crystal, symmetry, case, method, calculated direct band gap [eV]
ZrTeSe₄, C2/m, +3% (100) biaxial strain, GW (G0W0@r2SCAN), 0.927
Nb₂MoO₈, Cmm2, P = 7.5 GPa, GGA-PBEsol, 1.752
Ba₂PbBi₂, Cmc2₁, -, sX-LDA, 0.432
C₄H₆O₂, Fdd2, -, DFT-LDA, 4.818
hexagonal lanthanum oxysulphide, P3̄m1, +1.5% (0001) biaxial strain, B3PW91, 5.003
chalcopyrite CuBSe₂, I4̄2d, "(001)-plane biaxial strain: -4.5%, cell clamped out of plane", GGA-PBEsol, 1.498
Mg4Te2I3Br, Cm, -, rVV10, 1.367
yttrium disulfide, C2/m, -, revM11, 8.050